Computed values

[DFT-PBE] MgHf2Al3 [P6_3/mmc, #194]: density = 7.03 g/cc, decomposition energy (negative if stable) = 58 meV per atom, cohesive energy (E_coh) = 4.40 eV per atom, DOS at the Fermi level = 0.58 per eV per atom
[DFT-PBE] Rb2Li2SiS4 [C222, #21]: density = 2.44 g/cc, decomposition energy (negative if stable) = -17 meV per atom, cohesive energy (E_coh) = 3.62 eV per atom
[DFT-PBE] Li3TaO4 [Pmn2_1, #31]: density = 4.75 g/cc, decomposition energy (negative if stable) = 9 meV per atom
[r²SCAN+rVV10] YAuCl6 [C2, #5]: density = 3.66 g/cc, decomposition energy (negative if stable) = 74 meV per atom, cohesive energy (E_coh) = 3.51 eV per atom